Computed values

According to rev-vdW-DF2, a bilayer of GaSe-type Ga2SSe (Se-Ga-Ga-S from the bottom) on SnS2 midway between AbC AbbA and AbC BccB stacking (atomic planes listed from the bottom, A/B/C for anions, layers strained to share one in-plane unit cell) (remark: not checked against measurements; sensitive to the choice of valence shells) has an energy relative to AbC AbbA stacking of 17.18 meV per unit cell and an interlayer spacing between the facing atomic planes of 3.212 Å.